orthorhombic ordered Ge0.5Si0.5O2 [C2221], Sb-on-Ge substitution (SbGe), substitution level 1/4; DFT-PBEsol; a 6.918 Å; b lattice parameter 7.280 Å; c-axis lattice parameter 7.356 Å; mean dopant–neighbour distance over the 4 closest atoms 1.983 Å; relative change in mean atomic volume 5.390 %
Zr2CSn MAX phase, Ga-on-Sn substitution (GaSn), 25% Ga-doped; DFT-r2SCAN; a 3.370 Å; c-axis lattice parameter 14.49 Å; mean dopant–neighbour distance over the 12 closest atoms 3.170 Å; relative change in mean atomic volume -1.537 %
Al2GaB3N3P3 [P31m]; PBE+D3(BJ); a 5.493 Å; c-axis lattice parameter 6.585 Å
tetragonal ordered CdTe0.5Se0.5 [P-4m2], vanadium-on-Cd substitution, substitution level 1/16; DFT-r2SCAN; a 4.498 Å; c-axis lattice parameter 6.261 Å; mean dopant–neighbour distance over the 4 closest atoms 2.649 Å; relative change in mean atomic volume -0.881 %
trigonal Bi2Mg2Ba [P-3m1], As-on-Bi substitution (AsBi), substitution level 1/12; DFT-r2SCAN; a 4.844 Å; c-axis lattice parameter 8.253 Å; mean dopant–neighbour distance over the 4 closest atoms 2.757 Å; relative change in mean atomic volume -1.835 %
orthorhombic VWO4 [Pmn21]; DFT-PBE; a 2.835 Å; b lattice parameter 9.539 Å; c-axis lattice parameter 4.788 Å; crystallographic density D_x 7.664 g cm⁻³; mean nearest-neighbour distance 1.936 Å; average distance between W and its 6 nearest neighbours 2.011 Å
In2AlGaP2As2 [Fmm2]; DFT-r2SCAN; a 8.133 Å; b lattice parameter 8.189 Å; c-axis lattice parameter 11.62 Å
CdZnSSe [P3m1]; DFT (LDA); a 3.987 Å; c-axis lattice parameter 13.26 Å